We ran DD-PBE0 on HSE06 geometries on a vacant Al site in corundum (Al2O3) (spin-2 center in the +3 charge state, symmetry close to C1) (remark: a lower, rearranged state exists; the state is in doubt; the ground state is unsure) and found that its combined contribution of all aluminum atoms to the net spin magnetisation is -0.07 electrons and its combined contribution of all oxygen atoms to the net spin magnetisation is 4.07 electrons.